Calculations on a superlattice built from repeated rutile TiO₂/ZrO₂ (110) bilayers (alternating 2 and 2 cation planes, relaxed to zero stress, space group P1̄, ideal rutile axes with a ≤ b, single-domain response at constant strain and 0 K) with PBEsol (remark: the same calculation in r2SCAN+rVV10 missed its lab check; undoped rutile TiO2 comes out much too soft) yield a mean static dielectric constant ε0 of 56.1, an ε⊥(ω = 0) normal to the layers of 55.7, a static dielectric constant ε0 in the a direction of 40.0, a b-axis static dielectric constant of 42.5 and a static relative permittivity along the c axis of 85.9.
Calculations on the reaction H2(g) + F* → H* + HF(g) (exchange with a surface group; the two bonds swap partners) at a surface Si atom on F-covered Si(001)-2×1 (2.36 nm² simulation cell) with transition-state theory on ωB97M-V//r2SCAN+rVV10 (remark: not checked against measurements) yield a base-10 logarithm of the per-site rate (s⁻¹, per free site) of barrier crossing from the gas at 1 Torr and 400 °C of -11.8, a base-10 logarithm of the per-site rate (s⁻¹, per free site) of barrier crossing from the gas at 1 Torr and 600 °C of -8.1, a base-10 logarithm of the per-site rate (s⁻¹, per free site) of barrier crossing from the gas at 1 Torr and 800 °C of -5.8 and a base-10 logarithm of the per-site rate (s⁻¹, per free site) of barrier crossing from the gas at 1 Torr and 1000 °C of -4.2.
With scalar-relativistic r2SCAN, we obtain for an isolated pair of neutral Li and Cl atoms (lowest electronic state found, relative to the separate atoms) (remark: not checked against measurements) an interatomic potential at 0.25 Å of 856.4 eV, an interatomic potential at 0.3 Å of 597.6 eV, an interatomic potential at 0.35 Å of 425.0 eV, an interatomic potential at 0.4 Å of 306.5 eV, an interatomic potential at 0.45 Å of 224.3 eV and an interatomic potential at 0.5 Å of 166.7 eV.
With r2SCAN+rVV10, we obtain for one Pd atom on defect-free freestanding single-layer 1H-MoSe₂ (remark: this method missed its lab check) an adsorption energy at the most stable site, relative to the isolated atom (positive = bound) of 2.49 eV, a relative energy of the permeation transition state (reference: isolated atom) of 0.85 eV, a lowest-energy-site energy with respect to bulk palladium of 1.95 eV and a relative energy of the pass-through transition state (zero: Pd atom in its bulk) of 5.29 eV.
With ωB97M-V//ωB97X-D3(BJ), we obtain for dissociative electron attachment to gas-phase SnH₃Br yielding Br⁻ and SnH₃ (remark: not checked against measurements) a thermodynamic energy threshold E_thr at 0 K of 0.10 eV.
With HSE06, we obtain for Cl_O in amorphous In-Ga-Zn-O (In:Ga:Zn = 1:3:2) (averaged over sites) (remark: a learned potential made the glass; not checked against measurements) a ΔE_rxn of O vacancy filling (½Cl₂ reference, charge 0 → +1, EF = EC, negative when favored) of -0.95 eV and a ΔE_rxn of O vacancy filling (½Cl₂ reference, charge +2 → +1, EF = EC, negative when favored) of -1.62 eV.
Calculations on the aqueous cleavage of the Si-O bond of Si(OH)3-OH by OH⁻ (extra explicit waters: 3, etchant: 1 M, mechanism: associative) with r2SCAN-D4/SMD//B3LYP-D4 (remark: this method missed its lab check) yield an activation free energy at 25 °C (largest rise from the reactants or any earlier minimum) of 51.3 kJ/mol and a log10(k_Eyring/s⁻¹) per bond at 25 °C with 1 mol/L etchant of 3.8.
With LAK on r2SCAN geometries, we obtain for an H atom (neighbours Ga at 1.73 Å (which has 4 O), In at 2.11 Å (5 O), In at 2.45 Å (5 O); nearest O at 2.56 and 2.66 Å) at an O vacancy holding one H (charge +1; as H on metal; the missing O was bonded to 3 In and 1 Ga; nearest metals Ga at 1.9 Å, In at 2.2 Å, In at 2.4 Å, In at 2.6 Å and Ga at 3.6 Å) in non-crystalline InGaZnO₄ (remark: such values missed their lab check, which had only other elements; a learned potential made the glass) a ²H quadrupole coupling constant C_Q of 0.058 MHz and a quadrupole asymmetry parameter η of 0.22.
Calculations on the isolated neutral C–Bi diatomic system (lowest-lying state found, taken as positive with the positive pole at Bi) with scalar-relativistic r2SCAN yield a μ at 0.5 Å separation of 3.63 D, a μ at 0.6 Å separation of 3.89 D, a μ at 0.7 Å separation of 4.08 D, a μ at 0.8 Å separation of -1.97 D, a μ at 0.9 Å separation of -2.29 D and a μ at 1 Å separation of -0.89 D.
Calculations on the surface reaction WO((CH₃)₃CN)(ads) → W((CH₃)₃CN)(ads) + O(ads) on W(110) with harmonic transition-state theory on optB88-vdW//rev-vdW-DF2 (remark: the same calculation in rev-vdW-DF2 missed its lab check on barriers; a bond is so stretched that an adsorbate may be little more than its pieces; a ligand is bound by another atom than usual; the saddle has no imaginary mode on a rigid slab; the barrier may be too low, as DFT didn't follow the whole path) yield a log10 of the site-normalized backward rate constant in s⁻¹ at unit coverages, 300 °C of 1.2.
Calculations on gaseous Hf(OMe)4(PH3) (name: tetramethoxo(phosphine)hafnium) with B2GP-PLYP-D3(BJ)//ωB97X-D3(BJ) (remark: not checked against measurements; the ion is at best metastable) yield an EA_ad of -0.54 eV and an anion vertical electron detachment energy (VEDE) of 0.72 eV.
Calculations on the reaction Zn* + F* + Al(CH3)3(g) → Zn(CH3)* + AlF(CH3)2(g) at the added Zn atom (originally bonded to 5 F) on (110) ZnF₂ with one additional ZnF₂ unit (in-plane supercell area: 1.65 nm2) with HSE06-D3(BJ)//r2SCAN+rVV10 (remark: not checked against measurements) yield an energy change on ligand uptake of -0.94 eV.
Calculations on the gas-phase silylation Cu(acac)2 + Si2H6 → Cu(SiH3)(acac) + SiH3OC(CH3)(CHC(CH3)(O)) (acac: acetylacetonate) with PBE0-D3(BJ)//ωB97X-D3(BJ) (remark: not checked against measurements) yield a ΔrH(298 K) of 88.5 kJ/mol.
With r2SCAN, we obtain for an O atom (bonded to 1 In and 2 Ga; 3.37 Å from the defect) at an O vacancy (charge +2; the missing O was bonded to 1 In, 1 Ga and 2 Zn; nearest metals Zn at 1.9 Å, In at 2.4 Å, Zn at 2.8 Å, Ga at 2.8 Å and Ga at 3.6 Å) in amorphous In-Ga-Zn oxide (In:Ga:Zn = 2:1:1) (remark: such values missed their lab check; a learned potential made the glass; includes a lasting rearrangement of the glass) a ¹⁷O quadrupole coupling constant (C_Q) of 3.64 MHz and a quadrupole asymmetry parameter η of 0.54.
With LAK on r2SCAN geometries, we obtain for a Zn atom (bonded to 4 O; 3.70 Å from the defect) at an O vacancy (charge +2; the missing O was bonded to 4 Zn; nearest metals Zn at 2.1 Å, Zn at 2.4 Å, Zn at 2.5 Å, Zn at 2.9 Å and Ga at 3.0 Å) in amorphous GaZnO_x (Ga/Zn = 1/2) (remark: such values missed their lab check; a learned potential made the glass; includes a lasting rearrangement of the glass) a QCC C_Q for Zn-67 of 8.7 MHz.
Calculations on the hydrolytic cleavage of the Si-Si bond of SiH₂(SiH₃)-SiH₃ in liquid water (cluster model for Si) (pure water, 3 explicit water molecules added, direct adduct-free alternative to the lowest pathway identified) with ωB97M-V/C-PCM//B3LYP-D4 (remark: this method missed its lab check) yield an activation free energy at 25 °C (largest rise from the reactants or any earlier minimum) of 150.4 kJ/mol.